{"formula": "FeCoNi", "case": "thin (001)-oriented layer, slab thickness of about 11 Å, indexed in the ordered cell, Fe atoms nearest the surface replaced with Al", "xc": "HISS", "computed E_g [eV]": 0.00}
{"formula": "Y2Ni4GaGe3", "sg": "P-4m2, #115", "xc": "r2SCAN+rVV10", "computed E_g [eV]": 0.00}